DFT results

| crystal | space group | system | theory | remark | result |
|---|---|---|---|---|---|
| In6P2As3Sb | P3m1 | neutral In vacancy (site 2 of 6), 36-atom cell | PBEsol | - | electronic density of states near the Fermi level (within about 0.4 eV) 0.525 states/eV per atom |
| ZrFeNi4 | F-43m | - | PBEsol | - | electronic density of states near the Fermi level (within about 0.4 eV) 1.144 states/eV per atom; spin polarization near EF -58.41 %; maximum local spin moment 2.765 μ_B |
| tetragonal Ta2MoPd | P4/mmm | Sc at the Ta position (Sc_Ta), 1 out of 16 | HSE06 | - | electronic density of states near the Fermi level (within about 0.4 eV) 0.617 states/eV per atom |
| SrAgCu | I-4m2 | - | r2SCAN | - | electronic density of states near the Fermi level (within about 0.4 eV) 0.402 states/eV per atom |
| TiSn2PtSe8 | P2/m | - | r2SCAN+SOC | - | electronic density of states near the Fermi level (within about 0.4 eV) 0.234 states/eV per atom |
| orthorhombic Si5C | Cmc21 | neutral vacant Si site (Va_Si) (site 5 of 5), 60-atom simulation cell | GFN1-xTB (tight binding) | - | electronic density of states near the Fermi level (within about 0.4 eV) 0.160 states/eV per atom |
| Co7Pd4Ni5 | Pmm2 | Ir substituting for Co (site 5 of 7), 7.14% Ir | PBEsol | - | electronic density of states near the Fermi level (within about 0.4 eV) 1.180 states/eV per atom; spin polarization near EF -63.39 %; net spin magnetisation per cell 33.09 μ_B; maximum local spin moment 1.869 μ_B |
| orthorhombic V2TiMoO8 | Immm | N at the O position (N_O) (next to 1 Mo, 1 Ti and 1 V), 1 out of 24 | r2SCAN | - | electronic density of states near the Fermi level (within about 0.4 eV) 0.320 states/eV per atom; spin polarization near EF 97.13 %; net spin magnetisation per cell 11 μ_B; maximum local spin moment 1.345 μ_B |
| tetragonal RhPt5 | P4/mmm | Pd at the Pt position (Pd_Pt) (site 3 of 3), 1 out of 45 | HSE06 | - | electronic density of states near the Fermi level (within about 0.4 eV) 1.091 states/eV per atom |
| NaPt3O4 | Pm-3n | Sn substituting for Pt, 1 in 12 | r2SCAN | - | electronic density of states near the Fermi level (within about 0.4 eV) 0.127 states/eV per atom |
| trigonal Ta2Pt2Se5Te3 | P3m1 | P at the Se position (P_Se) (site 5 of 5), 1 out of 20 | HSE06+D3(BJ) | - | electronic density of states near the Fermi level (within about 0.4 eV) 0.316 states/eV per atom |
| La2Ir3PdAl4 | P-4m2 | - | r2SCAN | - | electronic density of states near the Fermi level (within about 0.4 eV) 0.609 states/eV per atom |
| tetragonal PtNi5Al6 | P4/mmm | - | HLE17 | - | electronic density of states near the Fermi level (within about 0.4 eV) 0.341 states/eV per atom |
| tetragonal TiNi2Cu | P4/mmm | - | PBEsol | - | electronic density of states near the Fermi level (within about 0.4 eV) 0.526 states/eV per atom |
| Magnéli phase Ti5O9 | - | Ca at the Ti position (Ca_Ti) (site 5 of 6), 1 out of 10 | PBEsol | - | electronic density of states near the Fermi level (within about 0.4 eV) 0.441 states/eV per atom; net spin magnetisation per cell 0.000 μ_B; maximum local spin moment 0.000 μ_B |
| orthorhombic PtAgCuAl3 | Pmm2 | Zn at the Cu position (Zn_Cu), 1 out of 4 | PBEsol | - | electronic density of states near the Fermi level (within about 0.4 eV) 0.394 states/eV per atom |
| tetragonal Rb2NaHgF6 | I4/m | Cs at the Rb position (Cs_Rb), doped with 25% cesium | LDA | doubtful: the average over energy may be far from the value at the Fermi level itself, and can even change the other way | electronic density of states near the Fermi level (within about 0.4 eV) 0.501 states/eV per atom |
| orthorhombic FeCoSi | Pnma | Ir at the Co position (Ir_Co), doped with 25% iridium | rev-vdW-DF2 | - | electronic density of states near the Fermi level (within about 0.4 eV) 1.102 states/eV per atom; spin polarization near EF -15.16 %; net spin magnetisation per cell 2.683 μ_B; maximum local spin moment 1.488 μ_B |
| Rh5PtAl6 | C2/m | Pb substituting for Al (next to 6 Al, 2 Pt and 6 Rh), 1 in 18 | HSE06 | - | electronic density of states near the Fermi level (within about 0.4 eV) 0.198 states/eV per atom |
| trigonal Ru4Ir5Co3 | P3m1 | Cu at the Ru position (Cu_Ru) (site 1 of 4), doped with 8.33% copper | HSE06 | - | electronic density of states near the Fermi level (within about 0.4 eV) 0.641 states/eV per atom; spin polarization near EF 3.40 %; net spin magnetisation per cell 20.56 μ_B; maximum local spin moment 2.332 μ_B |
| rhombohedral IrRh | R-3m | neutral vacant Ir site (Va_Ir), 32-atom simulation cell | r2SCAN | - | electronic density of states near the Fermi level (within about 0.4 eV) 1.104 states/eV per atom |
| orthorhombic Mn2PtNi9 | Cmmm | - | TM | - | electronic density of states near the Fermi level (within about 0.4 eV) 1.059 states/eV per atom; spin polarization near EF -34.17 %; maximum local spin moment 3.451 μ_B |
| monoclinic YSc5Ni2Zn4 | C2/m | - | PBEsol | - | electronic density of states near the Fermi level (within about 0.4 eV) 0.728 states/eV per atom; Voigt–Reuss–Hill shear modulus 41.20 GPa; VRH Young's modulus 107.1 GPa; highest Γ-point phonon frequency of the simulation cell 251.8 1/cm; energy of mixing ΔE_mix (reference states: Sc3NiZn2 and Y3NiZn2, both in space group Cmmm) 8.723 meV atom⁻¹; ν_VRH 0.300 |
| Nb2VMo5 | I4/mmm | Ta substituting for Nb, 25% Ta | r2SCAN+D3(BJ)-ATM | - | electronic density of states near the Fermi level (within about 0.4 eV) 0.602 states/eV per atom |